Simulation summary

Compound, Case, Theory, "Bader net atomic charge on the reacting Ni atom, transition state [e]", "Bader net atomic charge on the reacting C atom, transition state [e]"
bare Cu(111), "reaction Ni(CO)4 → Ni(CO)3* + CO* (dissociative adsorption), 0.88 nm² cell", r2SCAN+rVV10, 0.47, 0.81